DFT results

Within CHGNet 0.3.0 (machine-learned potential), monoclinic FeNiO$_{2}$ (C2/m) (-1.5% uniaxial strain parallel to [010]) (remark: doubtful: it relaxed to a cell whose proportions differ from the given one's by over 8%) is found to have a cell volume per atom of 10 Å³ per atom.